Simulation summary

| crystal | symmetry | system | theory | remark | result |
|---|---|---|---|---|---|
| gaseous Fe(acac)⁻ | - | quintet, anion of: (acetylacetonato)iron | B2GP-PLYP-D3(BJ)//ωB97X-D3(BJ) | - | electronic energy of the septet state with respect to the quintet state 0.30 eV |
| perovskite SrTiO3 with 1 Zr for Ti in 4 formula units | - | (001) film at +2% biaxial strain, space group P1 | PBEsol | not checked against measurements; for one orientation of the dopants | lowest optical phonon frequency at q = 0 (20-atom cell, no non-analytic correction) 57 1/cm; max. optical phonon freq. at Γ (20-atom cell, no NAC) 805 1/cm |
| Ca and Si co-doped wurtzite AlN (4.17% and 4.17% of cation sites, respectively) | - | 0 GPa, one Al44Ca2Si2N48 quasirandom supercell, lowest of the unconstrained ferroelectric switching paths found, 48 formula units | HSE06 on r2SCAN+rVV10 geometries | not checked against measurements | switching barrier E_b 85.3 meV per formula unit |
| Ni substituting for one Co atom at a depth of 3.8 Å in Co/Si-terminated CoSi2(110) | - | - | BEEF-vdW on rescaled rev-vdW-DF2 geometries | the same calculation in rev-vdW-DF2 missed its lab check on pure metals | substitution energy (Ni taken from ferromagnetic solid Ni, Co returned to ferromagnetic solid Co) 0.05 eV |
| GeAsSe | Pnna, orthorhombic | selenium-site phosphorus | r2SCAN+rVV10 with HSE06 band edges | such peaks were too low in GaN; this method missed its lab check on levels | luminescence peak if a centre of charge 0 captures an electron radiatively 1.01 eV |
| anatase TiO2 supercell of 16 formula units with 1 Ti replaced by Be and 2 H added interstitially | - | most stable arrangement identified, P1 cell fully relaxed at 0 GPa | r2SCAN+rVV10 | not checked against measurements | ⟨Ti–X⟩ bond length 1.944 angstrom; effective coordination number (ECN) of titanium 5.9; ⟨Be–X⟩ bond length 1.545 angstrom; effective coordination number (ECN) of beryllium 3; ⟨H–X⟩ bond length 0.983 angstrom; effective coordination number (ECN) of hydrogen 1 |
| amorphous Ta75Si25 with one tantalum atom removed | - | site-averaged | PBEsol on r2SCAN geometries | not checked against measurements; a learned potential made the glass; sites were chosen for an easy hop of the host's atom | migration barrier for a neighbouring Ta atom jumping into the vacancy 0.40 eV |
| Pt at the coincidence-site interface joining Mo(001) to TiN(001) | - | one solute per 0.79 nm² of interface, lattice-matched at 8:9 surface cells with a 45° twist, mismatch strain of -0.7% and -0.7% taken up by TiN | RPBE | the same calculation in r2SCAN missed its lab check; an idealized interface, with no sites tried inside the TiN | Δ(2γ_int) per solute atom in the Rice-Wang model, solute on the TiN fracture surface (negative = embrittling) 3.70 eV |
| amorphous HfO2 surface with an OH density of 6.7 nm⁻² | - | reaction Ru(tmm)(CO)3 → Ru(tmm)(CO)2* + CO (Ru(tmm)(CO)3 = tricarbonyl(trimethylenemethane)ruthenium) at a full inhibitor layer of acetic acid (bound by AcOH + OH* → C2H3O2* + H2O; 6.7 per nm²), in-plane cell area 1.19 nm², pressure of the gas 10 Pa | transition-state theory on r2SCAN+rVV10 | not checked against measurements; a structure isn't fully relaxed; a surface atom is drawn up, over an unknown barrier; from a constrained structure, not a true saddle; one patch of a glass that a learned potential made; other bonds change too; the final products' energy is unknown; with estimated vibrations | lg(r_net / s⁻¹) per site, competing pathways excluded, T = 150 °C -48.7; lg(r_net / s⁻¹) per site, competing pathways excluded, T = 250 °C -39.5; lg(r_net / s⁻¹) per site, competing pathways excluded, T = 350 °C -33.2 |
| hexagonal CdS | - | molybdenum interstitial defect | HSE06 | - | minimum Mo–S interatomic distance in charge state +3 2.58 angstrom; minimum Mo–S interatomic distance in charge state +2 2.61 angstrom; minimum Mo–S interatomic distance in charge state +1 2.49 angstrom; minimum Mo–S interatomic distance in charge state 0 2.45 angstrom |
| Al2O3 | R-3c, rhombohedral | corundum structure, uniaxial tension along [0001], all other stress components relaxed | r2SCAN | past the first instability in r2SCAN | interatomic distance of the most elongated Al-O neighbor pair at 15% strain in tension 2.087 angstrom; interatomic distance of the most elongated Al-O neighbor pair at 17.5% strain in tension 2.136 angstrom; interatomic distance of the most elongated Al-O neighbor pair at 20% strain in tension 2.211 angstrom; interatomic distance of the most elongated Al-O neighbor pair at 21.2% strain in tension 2.251 angstrom; interatomic distance of the most elongated Al-O neighbor pair at 22.5% strain in tension 2.312 angstrom |
| rhombohedral Sb2Te3 | R-3m, rhombohedral | antimony-site phosphorus, chemical potentials referenced to the elemental phases | r2SCAN+rVV10 with HSE06 band edges | an unsure finite-size correction; not checked against measurements | energy of defect formation with the Fermi level at the gap centre 0.94 eV; defect charge state q (E_F at midgap) 0.00 e |
| β-phase Si3N4(0001) with surface densities of 6.0 nm⁻² for fluorine and 6.0 nm⁻² for NH | - | etch step (*N)SiF3 + *Si-F → *N-*Si + SiF4(g), where the two that stay were already bonded before the step (SiF4 leaving, with a neighbour's F; once the site has reacted with 2 HF), cell area 1.50 nm² | rev-vdW-DF2//r2SCAN+rVV10 | r2SCAN+rVV10 missed its lab check on barriers; a higher saddle may lie on the way; the saddle covers only part of the step | E_a 2.49 eV; highest overall barrier between any state and a later state, with the desorption step counted 2.78 eV |
| otherwise H-covered (000-1) surface of 4H-SiC | - | reaction SiH3Cl(g) → SiH3* + Cl* (dissociative adsorption) at two neighbouring top atoms (bare C and bare C), surface supercell of 0.98 nm² | RPBE//r2SCAN+rVV10 | not checked against measurements | ΔE_ads before reaction (negative if bound) 0.20 eV; E_rxn (product vs. separated reactants) -1.88 eV |
| cubic In2O3 | - | hydrogen interstitial defect, net charge +1 e | r2SCAN | such values missed their lab check, which had only other elements | initial-state In 3d core-level binding energy shift relative to the pristine crystal for an atom 2.3 Å from the defect center 0.59 eV; initial-state In 3d ΔBE referenced to the defect-free host (1 atom, distance to defect center 2.6 Å, algebraic minimum over 2 nonequivalent sites at that distance) 0.45 eV; initial-state In 3d core-level binding energy shift relative to the pristine crystal for an atom 2.6 Å from the defect center (higher value of 2 inequivalent site types at that distance) 0.51 eV; ΔE_B(In 3d) relative to the perfect crystal (initial state, mean of 2 atoms 2.9 Å from the defect centre) 0.33 eV; initial-state In 3d core-level binding energy shift relative to the pristine crystal for an atom 3.0 Å from the defect center 0.33 eV; initial-state In 3d core-level binding energy shift relative to the pristine crystal for an atom 3.7 Å from the defect center 0.65 eV |
| wurtzite GaN | - | nitrogen-site arsenic adjacent to a vacant gallium site, net magnetization 1 μB (q = -2), 0 μB (q = -3) | HISS + one-dimensional multiphonon theory with HSE06 coupling | such values missed their lab check badly, and real capture can be far faster | direct MPE electron capture cross section at 300 K (initial charge -2) 1.1e-18 cm² |
| rutile SnO2 | P42/mnm | Ga on Sn's site next to a vacancy of O, in its lowest form at each charge | HSE06 | not checked against measurements | formation energy relative to the unstrained crystal at -1.5% hydrostatic volume strain, charge +1, Fermi energy at the valence band edge -75 meV; formation energy relative to the unstrained crystal at +1.5% hydrostatic volume strain, charge +1, Fermi energy at the valence band edge 58 meV; change in defect formation energy at -2% biaxial strain in the (001) plane for charge state +1, with the Fermi level at the VBM -201 meV; change in defect formation energy at +2% biaxial strain in the (001) plane for charge state +1, with the Fermi level at the VBM 95 meV; change in defect formation energy at -1% strain under uniaxial stress along [100] for charge state +1, most favorable orientation, Fermi level at the VBM -19 meV; change in defect formation energy at +1% strain under uniaxial stress along [100] for charge state +1, most favorable orientation, Fermi level at the VBM 10 meV |
| Si(111) whose top-layer Si atoms each carry one Cl | - | etch step (*Si)3SiCl + Cl(g) → (*Si)2SiCl2 + *Si• (Cl• breaking the Si-Si back bond), cell area 1.15 nm² | HSE06-D3(BJ)//r2SCAN+rVV10 | this method missed its lab check on barriers; its electronic state is in doubt; semilocal DFT tends to lower or remove radicals' barriers; the etchant has already bound at the start; the saddle may be that of another motion; without the halogen atom's spin-orbit coupling | transition-state energy vs. reactants at infinite separation 0.01 eV |
| gas-phase reaction IrI3 + H2 → IrHI2 + HI | - | - | CCSD(T)//PBE0-D3(BJ) | not checked against measurements; a ground state's spin is unsure; the program warned about an electronic state | ΔH_rxn at 298 K 22.9 kJ mol⁻¹ |
| Ta on Mo's site beside a vacancy of Te in free-standing monolayer 2H-MoTe2 | - | - | r2SCAN+rVV10 | not checked against measurements | formation energy when neutral (from bcc Ta, bcc Mo and solid Te) 2.25 eV |
| alpha-quartz SiO2 | P3221 | interstitial Ag, charge 0, spin 1/2, about C2 symmetry, nucleus: O with 2 Si at 1.62 Å, 4.57 Å from the atom with the most spin, mean of 2 alike | HSE06 | this charge is never the stable one | ¹⁷O principal hyperfine coupling constant (smallest in magnitude) -4.04 MHz; ¹⁷O HFC principal value A_ii (second largest in magnitude) -4.13 MHz; ¹⁷O HFC principal value A_ii (greatest in magnitude) -7.17 MHz; core-polarization contribution to the ¹⁷O isotropic hyperfine coupling constant 0.64 MHz |
| ScAl3 | Pm-3m, cubic | freestanding 0.55-nm-diameter nanowire oriented along the [110] direction, wire stoichiometry Al6Sc2, 8 atoms in the 1D unit cell, temperature 300 K, axial current flow | PBEsol on rescaled r2SCAN geometries | not checked against measurements | ballistic electrical conductance for a chemical potential shift of -0.2 eV 3.00 G₀; ballistic electrical conductance for a chemical potential shift of -0.1 eV 3.04 G₀; ballistic electrical conductance for a chemical potential shift of +0.1 eV 4.84 G₀; ballistic electrical conductance for a chemical potential shift of +0.2 eV 3.58 G₀ |
| Ta2N | P-31m, trigonal | tantalum vacancy migration, self-diffusion | RPBE on r2SCAN geometries | not checked against measurements; activation energies built on it missed their lab check | activation energy for migration within the (001) plane 3.48 eV; E_m (3D), upper bound 4.17 eV |
| Al(N(CH3)2)2[CH3C(NCH3)2] surface species on the Al/Rh-terminated (110) facet of RhAl | - | Me-amd: N,N'-dimethylacetamidinate | detailed balance with unit sticking on optB88-vdW//rev-vdW-DF2 | the same calculation in rev-vdW-DF2 missed its lab check on binding energies | lg(k_des/s⁻¹) at T = 200 °C -4.8; lg(k_des/s⁻¹) at T = 300 °C 0.1; lg(k_des/s⁻¹) at T = 400 °C 3.5 |
| [Ce(H2O)8]³⁺(aq) + HO2⁻(aq) ⇌ [Ce(HO2)(H2O)6]²⁺(aq) + 2 H2O | - | ligand, in any protonation state: peroxide | r2SCAN-D4/SMD//B3LYP-D4 with 12 explicit outer waters | the same calculation in ωB97M-V/SMD missed its lab check; the method's mean absolute error on like measurements is 1.9 log units; Ce's f orbital was held fixed, which can move it by several kJ/mol | log10 of the stability constant at 25 °C 5.8 |
| the Σ5 (310)[001] symmetric tilt grain boundary in θ-CuAl2 | - | - | r2SCAN | - | largest interstitial site radius, taken to the nearest atomic centre rather than the atom's surface 1.96 angstrom |
| ZB GaAs | - | gallium-site yttrium | HSE06 | - | only stable charge state q 0.00 e |
| gas-phase reaction Hf(CH3O)(MeCp)2(CH3) + Si(NH2)4 → Hf(MeCp)2(CH3)(NH2) + Si(NH2)3(OCH3) | - | second reactant: a molecular model of an amino group; surface modeled: silicon nitride | ωB97M-V//ωB97X-D3(BJ) | not checked against measurements | TS enthalpy at 298 K relative to separated reactants (singlet pathway, step 1 of 2) -3.0 kJ mol⁻¹ |
| ZnCl2 adsorbed on the clean β-Ga2O3(010) surface | - | 0.73 intact molecules per nm² | RPBE-D3//r2SCAN+rVV10 | not checked against measurements; the surface is metastable, as it has a lower form; at best metastable, as a reacted form is lower in r2SCAN+rVV10 | energy of adsorption, negative when adsorption is favorable -2.25 eV |
| the gas-phase oxidative addition Mo(CO)5 + CH3CH2I → Mo(C2H5)I(CO)5 | - | - | r2SCAN-D4//ωB97X-D3(BJ) | the same calculation in ωB97M-V missed its lab check on transition metals' reaction enthalpies; a species has a lower, rearranged form | Δ_rH(298 K) -33.2 kJ mol⁻¹ |
| aqueous cleavage of the Ti-N bond of Ti(OH)3-NHTi(OH)3 (a cluster model of the oxidised surface of a nitride of Ti) by acetic acid | - | 3 additional explicit H₂O, etchant at 1 mol L⁻¹, path starting with binding of the new group at the metal center | PBE0-D3(BJ)/SMD//B3LYP-D4 | this method missed its lab check; a lower path may exist; the metal has fewer neighbors than in many solids, so may react far more easily than its film; the metal may hold too few waters; ωB97M-V's barriers on metals are below measured ones; forms with a further bridge, which can be much lower, were left out | ΔG‡ at 25 °C (maximum rise in G from the reactants or any prior minimum) 20.2 kJ mol⁻¹; log10 k (Eyring, per bond, k in s⁻¹, 25 °C, 1 M etchant) 9.2 |
| the gas-phase reaction NiMe2(tmeda) → NiMe2 + tmeda | - | tmeda: tetramethylethylenediamine | a collision-limit estimate on r2SCAN-D4//PBE0-D3(BJ) | not checked against measurements; a ground state's spin is unsure | log10(k∞,max/s⁻¹) at 200 °C -0.7; log10(k∞,max/s⁻¹) at 300 °C 3.0; log10(k∞,max/s⁻¹) at 400 °C 5.7 |